DFT results

Compound; Symmetry; Case; Functional; Surface energy [J/m2]
monoclinic SrCu2N2; P2/m; (110) slab, slab thickness = 12.5 Å; PBEsol; 0.02